With WC, we obtain for ScCu$_{2}$Si (001) in Cmcm, orthorhombic (9.5 Å film) (remark: doubtful: it includes the strain energy of another functional's geometry) a surface formation energy of 2.1 J m⁻².
With DFT (r2SCAN), we obtain for a neutral native Co interstitial (Co$_{\mathrm{i}}$) in SrRhCoO$_{6}$ in P312, trigonal (27-atom cell) a largest host-atom relaxation distance of 0.270 Å.